DFT results

Compound & Space group & Case & Functional & Remark & A$_{iso}$(¹¹⁵In) [MHz] & Axial hyperfine parameter b for indium-115 (with A∥ = a + 2b) [MHz] \\
\hline
bixbyite In$_2$O$_3$ & Ia$\bar{3}$ & substitutional N impurity at the O site paired with a substitutional Mg impurity at the In site, charge +2, spin 1, on the In site with 6 O at a mean 2.19 Å, about C1 symmetry, nucleus: In with 5 O at 2.10 to 2.17 Å, 3.47 Å from the atom with the most spin & hybrid DFT (HSE06) & the isotropic part lacks core polarization & 3.95 & 1.95 \\
zinc blende InP & F$\bar{4}$3m & P-on-In antisite defect paired with a P-on-In antisite defect, charge +1, spin 1/2, about C1 symmetry, nucleus: In with 4 P at 2.54 to 2.59 Å, 6.42 Å from the atom with the most spin & hybrid DFT (HSE06) & this charge is never the stable one; the isotropic part lacks core polarization & 179 & 8.66 \\
InGaZnO4 & P2/m & Tc on Ga's site, Ga and Zn ordered in rows, charge +1, spin 3/2, about Cs symmetry, nucleus: In with 6 O at 2.13 to 2.23 Å, 3.66 Å from the atom with the most spin, mean of 2 alike & DD-PBE0 on HSE06 geometries & the isotropic part lacks core polarization & 19.0 & 1.33 \\